trigonal Si₅Sn (P-3m1, no. 164), substitutional P on the Si site (site 3 of 5), 2.5% P
functional: DFT-LDA
density of states within about 0.4 eV of the Fermi level: 0.133 states/eV per atom

(11-20)-oriented trigonal ordered In₀.₅Ga₀.₅P surface (P3m1, no. 156), 8.1 Å film
functional: GGA-PBE
calculated band gap: 1.66 eV
measured: bulk In0.5Ga0.5P (phase not stated): band gap 1.8 eV